LAK + Boltzmann transport gives fcc copper (322) with a clean, smooth surface ((1×1) slab) (remark: the same calculation in r2SCAN missed its lab check) a diffuseness 1 - p of electron scattering (share of drift momentum lost, 0 if specular) of 0.371, an added resistivity times thickness per surface of a thick film (averaged over current directions) of 4.37 μΩ cm nm, an added resistivity times thickness per surface of a thick film (current along [01-1]) of 3.34 μΩ cm nm, an added resistivity times thickness per surface of a thick film (current along [4-3-3]) of 5.40 μΩ cm nm, a diffuseness 1 - p of electron scattering (share of drift momentum lost, 0 if specular) (before relaxation) of 0.375 and an added resistivity times thickness per surface of a thick film (if it were fully diffuse) of 11.78 μΩ cm nm.

scalar-relativistic r2SCAN gives an isolated pair of neutral S and Hg atoms (lowest electronic state found) a highest occupied orbital energy (2.2 Å apart) of -5.78 eV and a highest occupied orbital energy (2.4 Å apart) of -5.93 eV.

HSE06 on r2SCAN geometries gives a Zn atom (bonded to 4 O; 2.68 Å from the defect) at an O vacancy (charge +2; the missing O was bonded to 1 In and 2 Zn; nearest metals In at 2.4 Å, Zn at 2.4 Å, Zn at 2.7 Å, In at 3.6 Å and In at 3.7 Å) in amorphous In-Zn mixed oxide with a molar In-to-Zn ratio of 5:1 (remark: such values missed their lab check; a learned potential made the glass) a quadrupole coupling C_Q of ⁶⁷Zn of -24.6 MHz.

HSE06 ΔSCF on r2SCAN+rVV10 geometries predicts that a C atom (in C2H6Al; bonded to 3 H and Al, and to Hf of the surface) of reacted AlMe3 (split into C2H6Al (on Hf and O) and CH3 (on Hf)) on pristine (001) facet of m-HfO<sub>2</sub> (at a coverage of 0.95/nm²) (remark: not checked against measurements; the surface is metastable, as it has a lower form; other products may be lower) has a core-level C 1s binding-energy shift (relative to C bonded to 3 H and Al in gaseous AlMe3) of -0.36 eV.

r2SCAN predicts that Cu diffusion via vacancies in scandium trialuminide (Al<sub>3</sub>Sc) [Pm-3m] (replacing aluminum, with an aluminum-site vacancy as its partner) (remark: not checked against measurements; activation energies built on it missed their lab check) has a migration barrier (in all three dimensions) of 1.14 eV and a top of the highest hop in which the guest moves (above the lowest guest-vacancy pair) of 1.07 eV.

rev-vdW-DF2//r2SCAN+rVV10 gives the etch step (*Si)SiCl3 + HCl(g) → *SiH + SiCl4(g) (HCl breaking the last Si-Si back bond; once the site has reacted with 2 HCl) on Si(110), with one H on each top Si atom (1.25 nm² cell) (remark: not checked against measurements; may include the relief of strain in an etched pit) a reaction energy (from the separated reactants to the separated products) of -2.90 eV.

PBEsol predicts that wurtzite Al0.75Sc0.25N with Zn on 4.17% of the cation sites and O on 4.17% of the anion sites (stress-free, one quasi-random Al34Sc12Zn2N46O2 cell, single domain) (remark: not checked against measurements) has a piezoelectric constant e33 of 2.35 C/m², a piezoelectric constant e31 of -0.72 C/m², a piezoelectric constant e15 of -0.29 C/m² and a piezoelectric constant e31,f of a clamped film of -2.04 C/m².

DD-PBE0 on HSE06 geometries predicts that the complex formed by N at the O position and N at the O position in corundum (aluminum(III) oxide) (charge +1, spin 1/2, about C1 symmetry, nucleus: N with 1 N at 1.42 Å and 3 Al at 1.86 to 2.01 Å, part of the defect, 1.42 Å from the atom with the most spin) (remark: the sign means little, as η is near 1) has a quadrupole coupling eQVzz/h of ¹⁴N of -5.12 MHz.

r2SCAN predicts that a free-standing 0.68 nm thick (110) film of MoSi2 [I4/mmm] (3 atomic layers) (remark: not checked against measurements) has an excess energy over the bulk crystal (0 K) of 0.559 eV/atom and an excess energy per nominal surface area (0 K) of 2.28 J/m².

PBEsol on r2SCAN+rVV10 geometries gives anatase TiO2 ((100) film at -0.5% biaxial strain, space group Imma, the ideal anatase cell's axes) (remark: this method missed its lab check) an optical permittivity along a of 6.82, an optical permittivity along b of 6.93 and an optical permittivity along c of 6.27.

PBEsol ΔSCF on r2SCAN+rVV10 geometries predicts that an F atom (in C4F5; bonded to C; F-C 1.37 Å; one of 3 alike) of reacted hexafluorobutadiene (split into C4F5 (on N) and F (on Si)) on a-Si<sub>3</sub>N<sub>4</sub> surface at coverages of 4.3 nm⁻² for NH<sub>2</sub> and 4.3 nm⁻² for NH (at a coverage of 0.86/nm²) (remark: not checked against measurements; one small patch, and a learned potential made the glass; the surface is metastable, as it has a lower form; other products may be lower; less sure, as electrons probably drifted into a level that the hole pulls down) has a core-level F 1s binding-energy shift (relative to F bonded to C in gaseous C4F6, 1.35 Å from its heavy neighbour) of -2.75 eV.

PBE0-D3(BJ)//ωB97X-D3(BJ) predicts that the gas-phase dissociative ionization e⁻ + Sn(iPr)(NMe2) → Sn(iPr)⁺ + NMe2 + 2 e⁻ (remark: not checked against measurements) has a thermochemical threshold energy at 0 K of 9.18 eV.

HSE06 predicts that Si at an interstitial site in ferroelectric lithium metatantalate [R3c] (chemical potentials referenced to the elemental phases) (remark: a lower state may be missing; the guest may have taken a host atom's site; not checked against measurements) has a formation energy with Fermi level in mid gap of -3.80 eV, a most stable charge with Fermi level in mid gap of 4 e and a formation energy with Fermi level at valence band top (charge +4) of -14.78 eV.

r2SCAN + transition-state theory with r2SCAN vibrations gives palladium monosilicide (PdSi) [Pnma] (0.2 at% Si above stoichiometry) (remark: this method missed its lab check on diffusion in compounds; a lower path may exist) a Arrhenius activation energy at 300 °C of the net-transport (not tracer) diffusivity of Pd (along b) of 1.19 eV, a log10 of the net-transport (not tracer) diffusivity of Pd in cm²/s at 100 °C (along b) of -22.8, a log10 of the net-transport (not tracer) diffusivity of Pd in cm²/s at 300 °C (along b) of -17.2, a log10 of the net-transport (not tracer) diffusivity of Pd in cm²/s at 400 °C (along b) of -15.6, a prefactor of the net-transport (not tracer) diffusivity of Pd (along b) of 2e-07 cm²/s and an activation volume of the net-transport (not tracer) diffusivity of Pd (along b) of 0.66 atomic volumes.

collision-limit rate theory on ωB97M-V//ωB97X-D3(BJ) predicts that the vapor-phase ligand metathesis of TiBr<sub>4</sub> with AlH<sub>3</sub> giving TiHBr<sub>3</sub> and AlH<sub>2</sub>Br (remark: not checked against measurements; no saddle was found, and the real rate may be far lower) has a log10 of an upper bound on the rate constant in cm³ molecule⁻¹ s⁻¹ (100 °C, high-pressure limit) of -9.4, a log10 of an upper bound on the rate constant in cm³ molecule⁻¹ s⁻¹ (200 °C, high-pressure limit) of -9.3, a log10 of an upper bound on the rate constant in cm³ molecule⁻¹ s⁻¹ (300 °C, high-pressure limit) of -9.3 and a log10 of an upper bound on the rate constant in cm³ molecule⁻¹ s⁻¹ (400 °C, high-pressure limit) of -9.3.

ωB97M-V/C-PCM//B3LYP-D4 gives NH<sub>3</sub> attack on a Sn(OH)<sub>3</sub>-OSn(OH)<sub>3</sub> cluster representing SnO<sub>2</sub> with Sn–O bond rupture in aqueous medium (3 additional explicit water molecules, 1 M etchant, pathway in which the metal first binds the incoming group) (remark: this method missed its lab check; the change with temperature is unreliable; the metal has fewer neighbors than in many solids, so may react far more easily than its film; the metal may hold too few waters; ωB97M-V's barriers on metals are below measured ones; forms with a further bridge, which can be much lower, were left out) a log10 of the Eyring rate per bond in s⁻¹ (80 °C, 1 mol/L of etchant) of 3.9.

DD-RSH-CAM predicts that Na at an interstitial site in wurtzite beryllium monoxide has a distance from the Na atom to its nearest neighbour, O (charge +1) of 1.88 Å.

transition-state theory on rev-vdW-DF2//r2SCAN+rVV10 predicts that the reaction Ru(EtCp)(dmpd) → Ru(EtCp)* + dmpd* (Ru(EtCp)(dmpd) = (2,4-dimethylpentadienyl)(ethylcyclopentadienyl)ruthenium) at a full inhibitor layer of trimethoxy(propyl)silane (bound by Si(nPr)(OMe)3 → SiC5H13O2* + CH3O*; 1.7 per nm²) on clean (100)-oriented TiN surface (1.78 nm² supercell, gas pressure 10 Pa) (remark: not checked against measurements; a structure isn't fully relaxed; from a constrained structure, not a true saddle; its electronic state is in doubt; with estimated vibrations) has a log10 of the rate constant of the reaction from the adsorbed state in s⁻¹ (250 °C) of -37.8.

ωB97X-D3(BJ) gives gaseous CCl2 (name: dichloromethylene) a harmonic wavenumber (mode 1 of 3 in ascending order) of 349 cm-1, a harmonic wavenumber (mode 2 of 3 in ascending order) of 760 cm-1 and a harmonic wavenumber (mode 3 of 3 in ascending order) of 815 cm-1.

rev-vdW-DF2 gives BHF adsorbed on W(110) a shortest bond from adsorbate B to surface W of 2.20 Å, a shortest bond from adsorbate H to surface W of 1.82 Å, a B-H bond length within the adsorbate of 1.36 Å and a B-F bond length within the adsorbate of 1.35 Å.

optB88-vdW//rev-vdW-DF2 predicts that an adlayer of atomic C on Al/Rh-terminated RhAl(110) (1.01 nm² cell) (remark: not checked against measurements; the surface itself rearranges; may be far too high, as forms that rebuild the surface were set aside) has a mean formation energy per adsorbate (9.9 per nm², against CH4(g) and H2(g)) of 3.33 eV.

DD-RSH-CAM predicts that Ni at an interstitial site in A-type lanthanum sesquioxide has a distance from the Ni atom to its nearest neighbour, O (charge +4) of 2.05 Å, a distance from the Ni atom to its nearest neighbour, O (charge +2) of 2.20 Å, a distance from the Ni atom to its nearest neighbour, O (charge +1) of 1.96 Å, a distance from the Ni atom to its nearest neighbour, O (charge 0) of 1.75 Å, a distance from the Ni atom to its nearest neighbour, O (charge -1) of 1.82 Å and a distance from the Ni atom to its nearest neighbour, O (charge -2) of 2.20 Å.

r2SCAN-D4/SMD//B3LYP-D4 predicts that the Si-N cleavage reaction in the SiN_x wet etch by aqueous H<sub>3</sub>PO<sub>4</sub> (model cluster Si(OH)<sub>3</sub>-NHSiF<sub>3</sub>) (3 additional explicit water molecules, 1 M etchant, associative pathway, not the lowest path found) (remark: this method missed its lab check; ωB97M-V's Si-N barriers are far below those from measured etch rates) has a Gibbs energy barrier at 25 °C (largest rise from the reactants or any minimum reached first) of 52.4 kJ/mol.

r2SCAN gives carbon (C) [Fd-3m] ((111)[11-2] shear at a constant hydrostatic pressure of 8 GPa, other stress components relaxed, stress and strain relative to the hydrostatic state) a true shear stress (at 34.1% shear strain) of 99.2 GPa.

PBEsol ΔSCF on HSE06 geometries predicts that an O atom (bonded to 1 Al at 1.85 Å and 2 Zr at 2.04 to 2.15 Å; 2.9 Å from the defect's centre; 1.7 Å into the amorphous ZrO2 from the interface) at an O vacancy (charge 0; 3.1 Å into the amorphous ZrO2 from the interface) in a stack of amorphous ZrO<sub>2</sub> film on amorphous Al<sub>2</sub>O<sub>3</sub> (remark: atoms' shifts narrowly missed their lab check; one small model of the interface; includes a wider rearrangement of the stack) has a core-level O 1s binding-energy shift (relative to the mean line inside the amorphous ZrO2 without the defect) of 0.68 eV, an initial-state part of the O 1s shift (relative to the mean line inside the amorphous ZrO2 without the defect) of 0.37 eV and a final-state (screening) part of the O 1s shift (relative to the mean line inside the amorphous ZrO2 without the defect) of 0.31 eV.

r2SCAN gives an In atom (bonded to 6 O; 3.24 Å from the defect) at an O vacancy holding two H (charge 0; as two H on metals; the missing O was bonded to 1 In, 1 Ga and 1 Zn; nearest metals Zn at 1.5 Å, Ga at 2.0 Å, In at 2.2 Å, Ga at 2.8 Å and Zn at 3.7 Å) in amorphous In-Ga-Zn oxide (In:Ga:Zn = 2:1:1) (remark: such values missed their lab check, which had only other elements; a learned potential made the glass) a quadrupole coupling C_Q of ¹¹⁵In of 193 MHz and a field-gradient asymmetry η of 0.37.

B2GP-PLYP-D3(BJ)//ωB97X-D3(BJ) gives the gas-phase ion-pair formation e⁻ + MnH(CO)5 → MnH(CO)4⁻ + CO⁺ + e⁻ (remark: not checked against measurements) a thermochemical threshold energy at 0 K of 13.44 eV.

HISS gives the O-site F dopant in amorphous InGaZnO (In/Ga/Zn = 1/4/1) (relative to half a molecule each of F<sub>2</sub> and O<sub>2</sub>, electron chemical potential at the CBM, O site originally bonded to Ga at 1.80, 1.81 and 2.03 Å) (remark: a learned potential made the glass; not checked against measurements; one site in one model) a formation energy (charge +1) of -0.08 eV.

harmonic transition-state theory on rev-vdW-DF2 gives the reaction IrCl3* + B* → IrCl2* + BCl* on the Ir(111) surface (remark: this method missed its lab check on barriers) a log10 of the forward rate constant in s⁻¹ (200 °C, per site at unit coverages) of 6.5, a log10 of the forward rate constant in s⁻¹ (300 °C, per site at unit coverages) of 7.6 and a log10 of the forward rate constant in s⁻¹ (400 °C, per site at unit coverages) of 8.4.

CCSD(T)//ωB97X-D3(BJ) gives the gas-phase dissociative ionization e⁻ + Re(O)Me → ReO⁺ + CH3 + 2 e⁻ (remark: not checked against measurements; some of this molecule's thresholds have a large triples correction; a ground state's spin is unsure) a thermochemical threshold energy at 0 K of 11.69 eV.

RPBE gives cobalt at the coincidence-lattice interface of molybdenum (110) with the oxygen-terminated (0001) face of α-quartz SiO<sub>2</sub> (1 solute per 1.19 nm², 17:6 surface unit cell match, twist angle 4.7°, SiO<sub>2</sub> strain -0.9% and -4.3%) (remark: the same calculation in r2SCAN missed its lab check; an idealized interface, with no sites tried inside the SiO2; the partner has distorted; the conductor would break within itself first; the fracture surfaces are metastable; the bare oxygen-rich face may have a lower form) a Rice-Wang change in the work of separation per solute atom (negative if embrittling) (solute on the Mo fracture surface) of -1.04 eV.

ωB97M-V/SMD//B3LYP-D4 with no outer waters gives Cr(HO<sub>2</sub>)(H<sub>2</sub>O)<sub>5</sub>²⁺ (aq) (octahedral, quartet, ligand bound by 1 O, protonated at O; ligand, in any protonation state: peroxide) an intrinsic atomic orbital charge on Cr of 1.56 e, an intrinsic atomic orbital charge on the HO2 ligand of -0.50 e, a mean intrinsic atomic orbital charge per water ligand of 0.19 e, an intrinsic atomic orbital charge on the most positive H of 0.450 e and a spin population on Cr of 2.94.